First-principles data

elementary step RuH2(PF3)4* → RuH2(PF3)3* + PF3* over the Al termination of RuAl(100) in the presence of preadsorbed hydrogen (13.6 atoms/nm²), 1.61 nm² cell by harmonic transition-state theory on optB88-vdW//rev-vdW-DF2 (remark: the same calculation in rev-vdW-DF2 missed its lab check on clean surfaces' barriers; an adsorbed state may be short-lived; it may split as it lands; only an estimate, as no saddle converged; may be too fast, as any rise to the separated fragments isn't counted) -> log10 kf(200 °C) in s⁻¹ 9.2, log10 kf(300 °C) in s⁻¹ 10.1, log10 kf(400 °C) in s⁻¹ 10.8
the reaction SiBr3* → SiBr2* + Br* on Mo/Si-terminated tetragonal MoSi2(110) by harmonic transition-state theory on RPBE//rev-vdW-DF2 -> log10 kf(200 °C) in s⁻¹ 11.2, log10 kf(300 °C) in s⁻¹ 11.4, log10 kf(400 °C) in s⁻¹ 11.6, log10(k_rev/s⁻¹) at 300 °C, per site at unit coverages 8.6
loss of one O atom from adsorbed MoOCl4 to the Mo(110) surface, leaving MoCl4* and O*, at a CO precoverage of 10.7 per nm², 1.12 nm² cell by harmonic transition-state theory on r2SCAN+rVV10//rev-vdW-DF2 (remark: the same calculation in rev-vdW-DF2 missed its lab check on clean surfaces' barriers; a pose with a barely broken bond is lower; an adsorbed state may be short-lived; it may split as it lands; the layer rearranges into a higher form than its reference, and a lower one may exist; only an estimate, as no saddle converged) -> log10 kf(200 °C) in s⁻¹ 13.0, log10 kf(300 °C) in s⁻¹ 13.1, log10 kf(400 °C) in s⁻¹ 13.1
Ru(CH2CHCHCH2)(CO)3* → Ru(CH2CHCHCH)(CO)3* + H* on Ru(0001) precovered with 10.1 O/nm², 1.59 nm² cell by harmonic transition-state theory on r2SCAN+rVV10//rev-vdW-DF2 (remark: the same calculation in rev-vdW-DF2 missed its lab check on clean surfaces' barriers; a ligand is bound by another atom than usual; may be too fast, as any rise to the separated fragments isn't counted) -> log10 kf(200 °C) in s⁻¹ 3.6, log10 kf(300 °C) in s⁻¹ 5.2, log10 kf(400 °C) in s⁻¹ 6.4
CH3OH* → CH2OH* + H* on Rh(211) at an hfac precoverage of 1.7 nm⁻², 1.78 nm² cell, hfac: hexafluoroacetylacetonate by harmonic transition-state theory on optB88-vdW//rev-vdW-DF2 (remark: the same calculation in rev-vdW-DF2 missed its lab check on clean surfaces' barriers; the layer has a lower arrangement that the search missed; the layer rearranges into a higher form than its reference, and a lower one may exist; the search may have missed a lower arrangement of the layer) -> log10 kf(200 °C) in s⁻¹ 6.0, log10 kf(300 °C) in s⁻¹ 7.0, log10 kf(400 °C) in s⁻¹ 7.7, log10(k_rev/s⁻¹) at 300 °C, per site at unit coverages 6.3
reaction Ir(MeCp)(cod)* → Ir(cod)* + (MeCp)* on Ir(111) precovered with 7.4 O per nm², 1.61 nm² cell, cod: 1,5-cyclooctadiene by harmonic transition-state theory on optB88-vdW//rev-vdW-DF2 (remark: the same calculation in rev-vdW-DF2 missed its lab check on clean surfaces' barriers; includes a transfer of charge that depends on the cell, and is probably overstated; DFT didn't follow the whole path; may be too fast, as any rise to the separated fragments isn't counted) -> log10 kf(200 °C) in s⁻¹ -1.2, log10 kf(300 °C) in s⁻¹ 1.3, log10 kf(400 °C) in s⁻¹ 3.0
AlF2–Cl bond-breaking step AlClF2* → AlF2* + Cl* on Al-terminated D023-ZrAl3(110) by harmonic transition-state theory on optB88-vdW//rev-vdW-DF2 (remark: the same calculation in rev-vdW-DF2 missed its lab check on barriers) -> log10 kf(200 °C) in s⁻¹ 9.6, log10 kf(300 °C) in s⁻¹ 10.2, log10 kf(400 °C) in s⁻¹ 10.6, log10(k_rev/s⁻¹) at 300 °C, per site at unit coverages 11.5, common logarithm of the reaction probability per molecule striking the surface from the gas at 300 °C 0.0
Cu(dmap)2* to Cu(CH3N(CH3)CH2CH(CH2)O)(dmap)* + H* step on Al-terminated θ-CuAl2(001) at a CH3CH(CH2)CH3 precoverage of 2.7 per nm², 1.83 nm² cell, dmap: 1-dimethylamino-2-propoxide by harmonic transition-state theory on optB88-vdW//rev-vdW-DF2 (remark: the same calculation in rev-vdW-DF2 missed its lab check on clean surfaces' barriers; the surface itself rearranges; the layer rearranges into a higher form than its reference, and a lower one may exist; the search may have missed a lower arrangement of the layer; may be too fast, as any rise to the separated fragments isn't counted) -> log10 kf(200 °C) in s⁻¹ -5.1, log10 kf(300 °C) in s⁻¹ -2.0, log10 kf(400 °C) in s⁻¹ 0.2